PBE predicts that tetragonal Li2EuSiS4 (space group No. 121) has a largest atomic moment of 6.85 μB, a magnetisation of 0.50 T and a lead of parallel spins over the best other order of 1 meV per magnetic atom.
r2SCAN gives monoclinic vanadium(IV) fluoride (space group No. 14) a largest altermagnetic splitting of 0.02 eV, a mean altermagnetic splitting of 0.010 eV and a lead of the best altermagnetic order over the best other of 0.0 meV per magnetic atom.
HSE06 gives monoclinic Rb2PdI5 (space group No. 12) a calculated band gap of 0.61 eV.
PBE predicts that tetragonal V2Os (space group No. 139) has an energy of formation of -0.35 eV/atom.
r2SCAN gives tetragonal Ba2Zn2Te3F2 (space group No. 119) a volume of 27.3 Å³/atom.
r2SCAN+rVV10 gives KAg2FeV2O8 (space group P-3m1) a net moment of 0.00 μB/atom.
r2SCAN+rVV10 predicts that monoclinic Li2MgSnSe4 (space group No. 7) has a volume of 25.5 Å³/atom.
r2SCAN+rVV10 predicts that monoclinic BC2N (space group No. 6) (orbitals: B C N) has a calculated excess of a free layer's least direct gap over its band gap of 0.00 eV, a depth of a free layer's highest filled level below the vacuum's of 4.97 eV, a step in the vacuum level across a free layer of 0.00 eV, a calculated excess of a free layer's band gap over the crystal's of 0.87 eV and a net moment of a free layer of 0 μB per nm².
HSEsol gives rhombohedral Na2ThS3 (space group No. 148) a volume of 24.4 Å³/atom.
r2SCAN predicts that cubic CeAg4Bi (space group No. 216) has a calculated band gap of 0.00 eV.
r2SCAN+U gives monoclinic Mn2FeO6 (space group No. 3) a calculated band gap of 0.81 eV.
r2SCAN gives tetragonal Mn2FeIr4Ga (space group No. 139) a largest atomic moment of 3.79 μB, a magnetisation of 0.00 T, a size of the spin polarisation at Fermi level of 0.0 % and a lead of parallel spins over the best other order of -27 meV per magnetic atom.
PBE gives Ca2TaVO6 (space group P21/c) a net moment of 0.00 μB/atom.
r2SCAN gives rhombohedral BiAlF6 (space group No. 166) an energy of formation of -3.13 eV/atom.
r2SCAN gives monoclinic MnCoSi2 (space group No. 4) a largest atomic moment of 1.79 μB, a magnetisation of 0.54 T, a size of the spin polarisation at Fermi level of 68 % and a lead of parallel spins over the best other order of 17 meV per magnetic atom.
r2SCAN predicts that triclinic K3Ag(CN)3 (space group No. 2) has a net moment of 0.00 μB/atom.